{"formula": "H-covered Si0.5Ge0.5(001)-2×1", "case": "reaction H* + H* → H2(g) (recombinative desorption) at neighbouring atoms of two dimers in one row (Si-H and Si-H), periodic surface cell, 2.46 nm²", "xc": "r2SCAN+rVV10", "remark": "one random arrangement of the alloy", "R(H-H) in the transition-state geometry, new bond [Å]": 0.80, "transition-state interatomic distance of the Si–H bond broken in the reaction, smaller of two values [Å]": 2.29, "transition-state interatomic distance of the Si–H bond broken in the reaction, larger of two values [Å]": 2.32, "lower bound on the imaginary frequency of the transition state [cm-1]": 302}